DFT results

At the LDA level, LaPdSb (space group F4̄3m, cubic) shows an elastic constant C44 of 30.91 GPa, a Poisson's ratio (Hill average) of 0.322, a longitudinal speed of sound in a polycrystal of 4.227 km/s, a transverse speed of sound in a polycrystal of 2.167 km/s and an elastic Debye temperature of 247.2 K.

At the CHGNet 0.3.0 (machine-learned potential) level, NiGaF6 (space group R-3) shows an elastic constant C44 of 42.34 GPa, a Poisson's ratio (Hill average) of 0.234, a longitudinal speed of sound in a polycrystal of 4.318 km/s, a transverse speed of sound in a polycrystal of 2.546 km/s and an elastic Debye temperature of 363.0 K.

According to MACE-MPA-0 (machine-learned potential), BaNiBiO₆ (space group P312, trigonal) has an elastic constant C44 of 29.80 GPa, a Poisson's ratio (Hill average) of 0.331, a longitudinal speed of sound in a polycrystal of 4.532 km/s, a transverse speed of sound in a polycrystal of 2.279 km/s and an elastic Debye temperature of 304.6 K.

According to SevenNet-l3i5 (machine-learned potential), zinc germanium nitride (ZnGeN₂) (space group R3̄m, rhombohedral) has an elastic constant C44 of 5.76 GPa, a Poisson's ratio (Hill average) of 0.410, a longitudinal speed of sound in a polycrystal of 6.144 km/s, a transverse speed of sound in a polycrystal of 2.394 km/s and an elastic Debye temperature of 374.5 K.

At the SevenNet-l3i5 (machine-learned potential) level, NaLa₂C₃O₉F (space group P6̄m2, hexagonal) shows an elastic constant C44 of 21.21 GPa, a Poisson's ratio (Hill average) of 0.333, a longitudinal speed of sound in a polycrystal of 5.576 km/s, a transverse speed of sound in a polycrystal of 2.789 km/s and an elastic Debye temperature of 401.4 K.

According to PET-OMat-S (machine-learned potential), SrHfAu₂Ga₂ (space group P6̄m2, hexagonal) has an elastic constant C44 of 25.95 GPa, a Poisson's ratio (Hill average) of 0.278, a longitudinal speed of sound in a polycrystal of 3.497 km/s, a transverse speed of sound in a polycrystal of 1.938 km/s and an elastic Debye temperature of 230.0 K.

At the PBEsol level, InGa₄As₅ (space group I4̄m2, tetragonal) shows an elastic constant C44 of 48.49 GPa, a Poisson's ratio (Hill average) of 0.255, a Vickers hardness (empirical estimate) of 5.809 GPa, a longitudinal speed of sound in a polycrystal of 4.665 km/s, a transverse speed of sound in a polycrystal of 2.674 km/s and an elastic Debye temperature of 307.8 K.

At the PET-MAD-S 1.6 (machine-learned potential) level, ZrNbCSi (space group P3̄m1, trigonal) shows an elastic constant C44 of 151.5 GPa, a Poisson's ratio (Hill average) of 0.265, a longitudinal speed of sound in a polycrystal of 6.914 km/s, a transverse speed of sound in a polycrystal of 3.909 km/s and an elastic Debye temperature of 524.9 K.

At the HSE06 level, MgRhAgGa (space group F-43m) shows an elastic constant C44 of 61.84 GPa and a Poisson's ratio (Hill average) of 0.393.

According to MACE-MPA-0 (machine-learned potential), Hf3V3C5N (space group P4/mmm) has an elastic constant C44 of 127.0 GPa, a Poisson's ratio (Hill average) of 0.238, a longitudinal speed of sound in a polycrystal of 6.989 km/s, a transverse speed of sound in a polycrystal of 4.097 km/s and an elastic Debye temperature of 610.4 K.

At the MACE-MPA-0 (machine-learned potential) level, ScZrLiZn (space group P4mm, tetragonal) (remark: doubtful: it relaxed to a cell whose proportions differ from the given one's by over 8%) shows an elastic constant C44 of 49.55 GPa and a Poisson's ratio (Hill average) of 0.269.

According to PET-OMat-S (machine-learned potential), CdTaN₂ (space group P4/mmm, tetragonal) has an elastic constant C44 of 89.60 GPa, a Poisson's ratio (Hill average) of 0.310, a longitudinal speed of sound in a polycrystal of 5.760 km/s, a transverse speed of sound in a polycrystal of 3.020 km/s and an elastic Debye temperature of 440.3 K.